Simulation summary

r²SCAN+U gives monoclinic KTlPuCl6 [Cc] a saturation magnetisation μ_0M_s of 0.17 T.
r²SCAN gives orthorhombic Ta6Fe5Ni [Immm] a saturation magnetisation μ_0M_s of 0.31 T and a spin polarization at EF of 54 %.
r²SCAN predicts that tetragonal Ce3Ni2B2N3 [I4/mmm] has a saturation magnetisation μ_0M_s of 0.16 T and a spin polarization at EF of 10 %.
r²SCAN+rVV10 predicts that orthorhombic Y5Al2Bi2 [Cmce] has a saturation magnetisation μ_0M_s of 0.042 T and a spin polarization at EF of 37 %.